Ba5Ga2Al3Ge [P-6m2]
functional: r²SCAN
calculated energy band gap: 0.00 eV

rhombohedral Ir₃La₈Te₄S [No. 166]
functional: r²SCAN+rVV10
bare conduction-electron plasma energy Ep: 2.37 eV
smallest principal Drude plasma energy ħω_p: 2.09 eV
lowest plasmon excitation energy: 11.75 eV
solar-weighted absorptance of an optically thick sample: 64 %
visible light transmittance of a 10 nm film: 44 %
spectral width of the hyperbolic regime: 0.00 eV

monoclinic Ga₂ZnLa₈ [No. 12]
functional: r²SCAN
Drude plasma frequency: 2.10 eV
root mean square (RMS) electron velocity on the Fermi surface: 2.38 ×10⁵ m/s
λ × ρ0: 28.8 ×10⁻¹⁶ Ω m²
smallest principal plasma frequency: 1.84 eV
maximum plasma frequency: 2.30 eV
resistivity × MFP along the best axis: 25.0 ×10⁻¹⁶ Ω m²

orthorhombic PdCaBaSi₃ [No. 69]
functional: r²SCAN
smallest silicon–silicon separation d_min: 2.31 Å
NN Pd–Si separation: 2.42 Å
NN Ca–Pd separation: 3.30 Å
NN Ba–Pd separation: 3.36 Å